Simulation summary

β-Si₃N₄(0001) with NH₂ and NH coverages of 6.0 and 6.0 nm⁻², loss peak (mostly the twist of NH2 bonded to two Si) in the infrared difference spectrum (after less before, reacting groups only, field normal to the surface, 20 cm-1 line width) of the step N-MoCl4* + NH3 → N-MoCl3(NH2)* + HCl (earlier: MoCl5 binds at N-H and loses Cl as HCl; one surface proton had also moved), 1.5 nm² cell / r²SCAN+rVV10 (remark: not checked against measurements; the product may have lower forms) / IIR lost per cell (one line of equal height): 50 km/mol
amorphous SiO2 with 4.1 OH per nm², loss peak (mostly the rock of CH3 bonded to N) in the infrared difference spectrum (after less before, reacting groups only, field normal to the surface, 20 cm-1 line width) of the step O-H* + (O)2Hf(NEtMe)2* → (O)3Hf(NEtMe)* + HNEtMe (earlier: Hf(NEtMe)4 binds at O-H and loses NEtMe as HNEtMe, then the grafted group loses NEtMe as HNEtMe to another O-H), 1.5 nm² cell / r²SCAN+rVV10 (remark: not checked against measurements; one small patch, and a learned potential made the glass; the product may have lower forms) / IIR lost per cell (one line of equal height): 26 km/mol
pristine Ru(0001), loss peak (mostly the umbrella of CH3 bonded to three Ru) in the infrared difference spectrum (after less before, reacting groups only, field normal to the surface, 20 cm-1 line width) of the step AlMe2* → AlMe* + Me* (earlier: AlMe3 monomer dissociates at its bond to Me), 1.0 nm² cell / r²SCAN+rVV10 (remark: not checked against measurements; one Me had left the Al atom beforehand, which the equation doesn't show; other bonds also changed, which the equation doesn't show; the product may have lower forms) / IIR lost per cell (one line of equal height): 6.8 km/mol
otherwise H-covered Si(110), loss peak (mostly the umbrella of CH3 bonded to Si) in the infrared difference spectrum (after less before, reacting groups only, field normal to the surface, 20 cm-1 line width) of the step SiH2CH3* → SiH* + CH4(g) (at two bonded surface atoms (Si-SiH2CH3 and Si-H)), 1.3 nm² cell / r²SCAN+rVV10 (remark: not checked against measurements; the product may have lower forms) / IIR lost per cell (one line of equal height): 3.6 km/mol
amorphous InGaZnO4 with 6.9 OH per nm², loss peak (mostly the antisymmetric C-H stretch of CH3 bonded to Al) in the infrared difference spectrum (after less before, reacting groups only, field normal to the surface, 20 cm-1 line width) of the step O-H* + O-AlMe2* → (O)2AlMe* + CH4 (earlier: AlMe3 monomer binds at O-H and loses Me as CH4), 1.2 nm² cell / r²SCAN+rVV10 (remark: not checked against measurements; one small patch, and a learned potential made the glass; noisy force constants; the product may have lower forms) / IIR lost per cell (one line of equal height): 20 km/mol